Calculated properties

PBE predicts that a sheet of AlGa5Se6 has an average nearest-neighbor distance of 2.477 Å, a thickness between the outermost atoms of 4.848 Å, a length of lattice vector a of 6.603 Å, a Ga–neighbour distance averaged over the 4 closest atoms of 2.501 Å and an Al–neighbour distance averaged over the 4 closest atoms of 2.470 Å.

PBE gives the (11-20) surface of ZnSiBi2 (space group R3m) (9.0 Å film) an average nearest-neighbor distance of 2.683 Å, a slab thickness between the outermost nuclei of 7.921 Å and a minimum nearest-neighbour distance of 2.606 Å.

PBE gives the ZnIn$_2$ (101) surface (space group I4/mcm, tetragonal) (d$_{slab}$ = 4.4 Å) an average nearest-neighbor distance of 2.828 Å, a slab thickness between the outermost nuclei of 3.243 Å and a minimum nearest-neighbour distance of 2.673 Å.

PBE gives the (100) surface plane of argutite (GeO$_2$) (d$_{slab}$ = 9.0 Å) an average nearest-neighbor distance of 1.872 Å, a slab thickness between the outermost nuclei of 8.695 Å and a minimum nearest-neighbour distance of 1.838 Å.

PBEsol predicts that the CoNiCdGe (110) surface (space group P4mm, tetragonal) (d$_{slab}$ = 4.0 Å) has an average nearest-neighbor distance of 2.474 Å, a slab thickness between the outermost nuclei of 2.563 Å and a minimum nearest-neighbour distance of 2.380 Å.

PBE gives the LuZrAu$_4$ (100) surface (space group C2/m, monoclinic) (d$_{slab}$ = 17.8 Å) an average nearest-neighbor distance of 2.925 Å, a slab thickness between the outermost nuclei of 16.31 Å and a minimum nearest-neighbour distance of 2.859 Å.

PBEsol gives the (11-20) surface of InAlNSb (space group P3m1) (9.7 Å film) an average nearest-neighbor distance of 2.113 Å, a slab thickness between the outermost nuclei of 9.138 Å and a minimum nearest-neighbour distance of 1.792 Å.

PBE predicts that the MgCdZn$_2$O$_4$ (11$\bar{2}$0) surface (space group P3m1, trigonal) (d$_{slab}$ = 6.7 Å) has an average nearest-neighbor distance of 1.955 Å, a slab thickness between the outermost nuclei of 5.604 Å and a minimum nearest-neighbour distance of 1.869 Å.